{"compound": "substrate-free ZrO2 film 2 cation layers thick, cut parallel to the (001) plane of the monoclinic P21/c crystal", "system": "after adsorption of 2 H2O per 27 Å² on each of the two surfaces", "method": "LDA on r2SCAN+rVV10 geometries", "remark": "the same calculation in r2SCAN+rVV10 missed its lab check; the bare film is only metastable", "energy change from the bare film (per H2O taken up, negative if favorable) [eV]": -1.991}